Compound; Case; Functional; Remark; Result
CO/TiN(100) adsorption system with a bare substrate; coverage 0.86 × 10¹⁴ cm⁻², molecular state; r2SCAN+rVV10; the program warned about an electronic state; "deformation energy of the surface 0.18 eV; deformation energy of the adsorbate 0.02 eV; interaction energy of the deformed adsorbate and surface -1.14 eV; nonlocal dispersion term of the adsorption energy -0.13 eV; zero-point energy change on adsorption 0.06 eV; highest harmonic wavenumber of the adsorbate 2012 cm-1"
amorphous In-Ga-Zn oxide (In:Ga:Zn = 2:1:3); "O atom (bonded to 2 In and 1 Zn; 3.88 Å from the defect) at interstitial H (charge -1; as a hydroxyl; nearest metals Zn at 2.3 Å, Zn at 2.4 Å, Zn at 2.5 Å, In at 2.5 Å and Zn at 2.7 Å)"; HSE06 on r2SCAN geometries; "such values missed their lab check; a learned potential made the glass; it may ionize in a larger cell; metals trap two of the electrons, and in HSE06 such forms are almost never as stable as charge +1; includes a lasting rearrangement of the glass"; quadrupole coupling C_Q of ¹⁷O 5.83 MHz
amorphous phase of In-Ga-Zn-O with 3:1:1 cation stoichiometry; "O atom (bonded to 2 In and 1 Ga; 2.62 Å from the defect) at interstitial H (charge -1; as H on metal; nearest metals In at 1.8 Å, In at 2.2 Å, Ga at 2.6 Å, In at 2.8 Å and In at 3.4 Å)"; r²SCAN; "not checked against measurements; a learned potential made the glass; usually not the lowest form at this charge; includes a lasting rearrangement of the glass; without the cell's charged background, about 0.2 eV higher per unit of positive charge; with the core hole its sign may differ"; "initial-state O 1s binding-energy shift (relative to its element's mean in the defect-free film) -0.29 eV; initial-state O 1s binding-energy shift (relative to the same atom without the defect) -0.14 eV"
methyl-functionalized amorphous SiO₂ (model of SiOCH) with 2.8 Si-CH₃/nm² and 1.4 OH/nm²; "bis(cyclopentadienyl)ruthenium adsorbed on a full inhibitor layer of bis(dimethylamino)dimethylsilane (bound by SiMe2(NMe2)2 + H* → SiC4H12N* + C2H7N; 0.7 per nm²), 1.45 nm² of surface per supercell"; rev-vdW-DF2//r2SCAN+rVV10; "not checked against measurements; one patch of a glass that a learned potential made; the slab may have a lower form"; molecular adsorption energy (negative if bound) -0.57 eV
amorphous InGaZnO4; "O atom (bonded to 1 In, 1 Ga and 1 Zn; 3.66 Å from the defect) at an O vacancy (charge 0; the missing O was bonded to 2 Ga and 1 Zn; nearest metals Ga at 1.3 Å, Zn at 1.9 Å, Ga at 2.5 Å, Ga at 3.1 Å and Zn at 3.4 Å)"; LAK on r2SCAN geometries; "such values missed their lab check; a learned potential made the glass"; quadrupole coupling C_Q of ¹⁷O 4.75 MHz
clean RuAl(110); "Mo atom (in F5Mo; bonded to 5 F, and to Ru of the surface) of reacted MoF6 (split into F5Mo (on Al and Ru) and F (on Al and Ru)), surface coverage 1.00 nm⁻²"; r2SCAN ΔSCF on r2SCAN+rVV10 geometries; "not checked against measurements; other products may be lower; less sure for a transition metal in a compound"; "core-level Mo 3d5/2 binding-energy shift (relative to Mo bonded to 6 F in gaseous MoF6, after adding the adsorbate-free surface's work function) -8.88 eV; initial-state part of the Mo 3d5/2 shift (relative to Mo bonded to 6 F in gaseous MoF6, after adding the adsorbate-free surface's work function) -4.40 eV; final-state (screening) part of the Mo 3d5/2 shift (relative to Mo bonded to 6 F in gaseous MoF6, after adding the adsorbate-free surface's work function) -4.48 eV"
wurtzite-type AlN doped with magnesium on 4.17% of the cation sites and oxygen on 4.17% of the anion sites; no applied stress, one SQS realization with cell contents Al₄₆Mg₂N₄₆O₂; r2SCAN+rVV10; -; "volume per cation site 20.86 Å³; c/a ratio 1.599; mean internal parameter u 0.3823"
CH3N(CH3)CH2CH(CH2)O adsorbed on Al-terminated θ-CuAl2(001); -; r2SCAN+rVV10//rev-vdW-DF2; "the same calculation in rev-vdW-DF2 missed its lab check; the surface itself rearranges"; formation energy (against CH4(g), H2O(g), NH3(g) and H2(g)) 2.78 eV
amorphous In-Ga-Zn oxide (In:Ga:Zn = 2:1:1); "Zn atom (neighbours O at 1.84, 1.87 and 1.98 Å; nearest metal Zn at 2.87 Å; 2.41 Å from the defect) at an O vacancy (charge +2; the missing O was bonded to 2 In, 1 Ga and 1 Zn; nearest metals In at 2.1 Å, Zn at 2.4 Å, Ga at 2.4 Å, In at 2.7 Å and In at 3.5 Å)"; LAK ΔSCF on r2SCAN geometries; "not checked against measurements; a learned potential made the glass; the structure isn't a minimum in HSE06; without the cell's charged background, about 0.2 eV higher per unit of positive charge"; core-level Zn 2p binding-energy shift (relative to its element's mean in the defect-free film) 0.59 eV
the reaction cyclo[CH(SiCl3)CHCHCHCH]* → (Cp)* + SiCl3* on Si-terminated TaSi2(10-12); -; harmonic transition-state theory on r2SCAN+rVV10//rev-vdW-DF2; the same calculation in rev-vdW-DF2 missed its lab check on barriers; "log10 of the forward rate constant in s⁻¹ (200 °C) -5.1; log10 of the forward rate constant in s⁻¹ (300 °C) -1.8; log10 of the forward rate constant in s⁻¹ (400 °C) 0.5; log10 of the backward rate constant in s⁻¹ (300 °C, per site at unit coverages) -4.8; log10 of the reaction probability per collision from the gas (300 °C) -8.5"
hydroxyl-covered wurtzite-type ZnO(0001) bearing 5.6 bridge-bonded OH groups per square nanometer; "C atom (in C3H9Si; bonded to 3 H and Si; one of 3 alike) of reacted SiMe3Cl (split into C3H9Si (on O) and Cl (on Zn)), surface coverage 0.92 nm⁻²"; r2SCAN+rVV10; "the slab has an unscreened polarization field; other products may be lower"; "shortest bond length C-H 1.09 Å; longest bond length C-H 1.10 Å; bond length C-Si 1.88 Å; height above the adsorbate-free surface's top heavy atom 2.1 Å"
a vacancy of Pd in free-standing monolayer PdS2 (pentagonal); -; HSE06; such sites, shapes and spins missed their lab check; "net spin moment (charge -1) 1 μB; net spin moment (charge -2) 0.0 μB"